First-principles data

With HISS, we obtain for an O vacancy with added Cl near the interface of amorphous HfO2 on amorphous In2O3 (2.4 Å into the amorphous In2O3 from interface 1) (remark: one site in one model; shallow levels aren't counted; includes a wider rearrangement of the stack) a thermodynamically stable charge state with E_F at the valence band maximum of amorphous In₂O₃ of 3 e and an equilibrium charge state at E_F = E_C in a-In₂O₃ of 1 e.